DFT results

tetragonal CrAl in P4/nmm by DFT-r2SCAN → magnitude of the Al quadrupole coupling constant 1.98 MHz, highest nuclear quadrupole resonance frequency of aluminum 0.594 MHz
tetragonal Ba4Sr5 in I4/mmm by DFT-r2SCAN → number of 5p electrons per barium atom in filled states 6.0, occupied Ba 5p band centre relative to EF -14.70 eV
Zr3TaTe8 in R-3m by r2SCAN+rVV10 → mean net atomic charge of Zr from Bader analysis 1.72 e, mean net atomic charge of Ta from Bader analysis 1.42 e, mean net atomic charge of Te from Bader analysis -0.82 e
tetragonal ordered Zr0.5Ti0.5Ir in P4/mmm by DFT-r2SCAN → volume per atom 16 Å3/atom
tetragonal SrCoIrAs2 in I-4m2 by DFT-r2SCAN → volume per atom 20 Å3/atom
monoclinic Y3Pd2Ge4 in C2/m by DFT-r2SCAN → ħω_p 3.17 eV, RMS Fermi velocity 4.18 ×10⁵ m/s, product of resistivity and mean free path 23.0 ×10⁻¹⁶ Ω m², minimum plasma energy ħω_p 2.76 eV, maximum plasma energy ħω_p 3.63 eV, ρλ product along the best axis 19.4 ×10⁻¹⁶ Ω m²
triclinic Ag3AuIn3O8 in P-1 by DFT-r2SCAN → number of 4d electrons per silver atom in filled states 9.7, Ag 4d-band center vs. VBM (occupied states) -2.79 eV, number of 5d electrons per gold atom in filled states 8.6, Au 5d-band center vs. VBM (occupied states) -4.91 eV, number of 5s electrons per indium atom in filled states 0.6, In 5s-band center vs. VBM (occupied states) -5.46 eV
monoclinic Y2IrGa3 in Cm by DFT-r2SCAN → CIE L* 76, colour parameter a* 3, b* (CIELAB color) 4, CIELAB chroma C* 5
orthorhombic Ca2AgGe3 in Fddd by DFT-r2SCAN → ΔEf -0.5 eV/atom
monoclinic ZrIn5 in Cm by DFT-r2SCAN → CIE L* 87, colour parameter a* 0.00, b* (CIELAB color) 0.00, CIELAB chroma C* 0.00
monoclinic AuRu2O3F6 in Cm by DFT-r2SCAN → valence band edge splitting ΔEv between spin channels 0.11 eV, energy of the other spin channel's band edge above the conduction band minimum 0.45 eV
cubic In7Bi in Fm-3m by DFT-r2SCAN → reflectivity (450 nm) 84 %, reflectivity (550 nm) 87 %, reflectivity (633 nm) 85 %, reflectivity (650 nm) 85 %
monoclinic Sc3SbTe2 in C2/c by r2SCAN+rVV10 → (ρλ)_max (worst transport axis) 23.4 ×10⁻¹⁶ Ω m²
rhombohedral LaYGeSe in R3m by r2SCAN+rVV10 → ΔEf -1.6 eV/atom
monoclinic Ca2RhSi2 in C2/m by DFT-r2SCAN → minimum Rh–Si interatomic distance 2.37 Å, NN Si–Si separation 2.46 Å, minimum Ca–Si interatomic distance 2.95 Å
monoclinic NaNpSn2I8 in P2/m by r2SCAN+U → magnetization 0.090 T